First-principles data

Q: What does PBEsol give for SnSi₄C₂Ge₃ in Cm?
A: The lattice parameter a is 12.11 angstrom, the cell parameter along the b axis is 3.655 angstrom, the c-axis length is 8.873 angstrom, the ρ is 4.564 g/cc, the mean nearest-neighbour distance is 2.065 angstrom and the conventional-cell β is 118.8 degrees.

Q: What does WC give for Ba3TaTi2O9 in Cmmm (remark: doubtful: it includes the strain energy of another functional's geometry)?
A: The formation energy is -3.31 eV atom⁻¹.

Task: estimate the PW91 result for BiTaO₄ in Cmmm.
Answer: calculated energy gap 1.92 eV
Experiment gives BiTaO4 (phase not stated) a band gap of 2.7 eV.

Task: estimate the PBEsol result for InGa₂As₃ in P3m1 (remark: doubtful).
Answer: isotropic shear modulus μ (Hill approximation) 31.69 GPa, E_VRH 81.39 GPa, c11 105.8 GPa, c12 46.69 GPa, c13 32.99 GPa and c33 128.9 GPa

Task: estimate the LDA result for Sb2PCl in P3m1.
Answer: cell volume per atom 24.6 Å^3/atom

Q: What does MACE-MPA-0 (machine-learned potential) give for Ge?
A: The isotropic shear modulus μ (Hill approximation) is 42.40 GPa, the E_VRH is 106.7 GPa, the c11 is 112.2 GPa, the c12 is 53.98 GPa, the c44 is 54.55 GPa and the Poisson's ratio (Voigt–Reuss–Hill average) is 0.258.
In experiments on it, the shear modulus is 54.6 GPa, the Young's modulus is 131.6 GPa (isotropic aggregate from single-crystal elastic constants), the C11 is 129.2 GPa (single crystal, 273 K, high purity), the C12 is 48.8 GPa (single crystal, 298 K), the C44 is 68.3 GPa (diamond, 298 K, ultrasound) and the Poisson's ratio is 0.27 (diamond, 300 K).

Task: estimate the PBEsol result for PbSi₅ in P3m1 (uniaxial [0001] strain of +2.4%, laterally clamped).
Answer: electronic DOS in a window of about ±0.2 eV centered on the Fermi energy 0.181 states/eV per atom, energy difference ΔE with respect to the unstrained lattice 5.591 meV/atom and uniaxial tensile stress (negative in compression) 3.075 GPa

Q: What does PBEsol give for antiperovskite Cr₃GaN ((001) plane strained biaxially by +2%)?
A: The ρ is 7.172 g/cc, the mean nearest-neighbour distance is 2.055 angstrom, the shortest N–neighbor distance in the first coordination shell is 1.869 angstrom, the maximum first-shell N–neighbour separation r_max is 1.927 angstrom and the perpendicular strain ε_⊥ along the (001) normal is -1.030 %.